Calculated properties

| Crystal | Space group | Case | Functional | Result |
|---|---|---|---|---|
| trigonal Ce2AgAuSi2 | P3m1 | -4.5% uniaxial strain along [1-100] | PBEsol+SOC | max. atomic spin moment ms 0.644 μB; magnitude of the largest atomic orbital magnetic moment 0.496 μB |
| triclinic IBr3 | P-1 | at 3 GPa | MACE-MPA-0+D3(BJ) (machine-learned potential) | cell volume per atom 30.5 Å^3/atom |
| tetragonal TiZnGa2 | P4/mmm | - | optB86b-vdW | ΔEf -0.40 eV per atom |
| monoclinic W3Se3S2Te | Cm | +2.25% shear strain between [100] and [010] | rev-vdW-DF2 | harmonic mean of the directional hole effective masses 0.875 m0; optical transition energy (median) 3.849 eV; strain-induced change in total energy 2.501 meV atom⁻¹; shear stress 1.731 GPa |